{"formula": "monoclinic Sc3Zr2Co2", "sg": "C2/m, monoclinic", "case": "at a pressure of 4 GPa", "xc": "DFT (r2SCAN)", "density of states within about 0.2 eV of the Fermi level [states/eV per atom]": 0.970}
{"formula": "orthorhombic ordered CuSn0.5Ge0.5O3", "sg": "Pmm2, orthorhombic", "xc": "OFR2", "density of states within about 0.2 eV of the Fermi level [states/eV per atom]": 0.457}
{"formula": "cubic RhSn2", "sg": "Fm-3m, cubic", "xc": "vdW-DF-C09", "density of states within about 0.2 eV of the Fermi level [states/eV per atom]": 0.414, "mean Fermi velocity [10⁵ m/s]": 7.980, "shear modulus (Hill average) [GPa]": 31.55, "Young's modulus (Hill average) [GPa]": 86.28, "elastic constant C11 [GPa]": 157.6, "elastic constant C12 [GPa]": 83.90}
{"formula": "NbW4PtAl2", "sg": "Pm", "xc": "r²SCAN+SOC", "density of states within about 0.2 eV of the Fermi level [states/eV per atom]": 0.519}
{"formula": "Sr2Rh2GeSi", "sg": "P4mm", "case": "-1% biaxial strain in the (001) plane", "xc": "vdW-DF3-opt1", "density of states within about 0.2 eV of the Fermi level [states/eV per atom]": 0.540, "mean in-plane stress, positive in tension [GPa]": -1.304}
{"formula": "rhombohedral Sc2FeVO6", "sg": "R3, rhombohedral", "case": "biaxial ε∥ = -0.8%, (0001) plane", "xc": "DFT (r2SCAN)", "remark": "doubtful: the run may have ended in a false, metastable or unconverged electronic or spin state", "density of states within about 0.2 eV of the Fermi level [states/eV per atom]": 0.823, "spin polarisation near the Fermi level [%]": 1.55, "largest spin moment on one atom [μB]": 3.846, "energy relative to the unstrained cell [meV/atom]": 17.66, "mean in-plane stress, positive in tension [GPa]": -3.079}
{"formula": "MnCu5Sb", "sg": "P4/mmm", "xc": "hybrid DFT (HSE06)", "density of states within about 0.2 eV of the Fermi level [states/eV per atom]": 0.270, "spin polarisation near the Fermi level [%]": -5.94, "largest spin moment on one atom [μB]": 4.235}
{"formula": "orthorhombic PdNiAuIn", "sg": "Pmmm, orthorhombic", "xc": "vdW-DF2", "density of states within about 0.2 eV of the Fermi level [states/eV per atom]": 0.282}
{"formula": "tetragonal VCrIr6", "sg": "P4/mmm, tetragonal", "xc": "DFT (LDA)", "density of states within about 0.2 eV of the Fermi level [states/eV per atom]": 0.728, "spin polarisation near the Fermi level [%]": 36.91, "shear modulus (Hill average) [GPa]": 247.8, "Young's modulus (Hill average) [GPa]": 608.1, "elastic constant C11 [GPa]": 735.5, "elastic constant C12 [GPa]": 133.3}
{"formula": "tetragonal Ti3Cr2C2N3", "sg": "I4mm, tetragonal", "case": "at a pressure of 4 GPa", "xc": "DFT (PBEsol)", "density of states within about 0.2 eV of the Fermi level [states/eV per atom]": 0.472, "largest spin moment on one atom [μB]": 2.258}
{"formula": "tetragonal TaNbCo3Al3", "sg": "P4mm, tetragonal", "xc": "hybrid DFT (HSE06)", "density of states within about 0.2 eV of the Fermi level [states/eV per atom]": 0.410}
{"formula": "tetragonal Ir2PtGa3", "sg": "P4/mmm, tetragonal", "xc": "WC", "density of states within about 0.2 eV of the Fermi level [states/eV per atom]": 0.499}
{"formula": "rhombohedral Al5NAs2Bi2", "sg": "R3m, rhombohedral", "xc": "DFT (PBEsol)", "density of states within about 0.2 eV of the Fermi level [states/eV per atom]": 0.217}
{"formula": "orthorhombic RhCo2Ni", "sg": "Pmm2, orthorhombic", "case": "biaxial ε∥ = +1.5%, (001) plane", "xc": "DFT (r2SCAN)", "density of states within about 0.2 eV of the Fermi level [states/eV per atom]": 0.679, "mean Fermi velocity [10⁵ m/s]": 3.671, "spin polarisation near the Fermi level [%]": -52.13, "largest spin moment on one atom [μB]": 2.020}
{"formula": "Nb2CSe2", "sg": "R-3m", "case": "on the lattice of Nb2CS2", "xc": "BEEF-vdW", "density of states within about 0.2 eV of the Fermi level [states/eV per atom]": 0.242}
{"formula": "tetragonal Ni7Ga", "sg": "I4/mmm, tetragonal", "xc": "hybrid DFT (HSE06)", "density of states within about 0.2 eV of the Fermi level [states/eV per atom]": 0.248, "spin polarisation near the Fermi level [%]": -3.35, "largest spin moment on one atom [μB]": 1.015}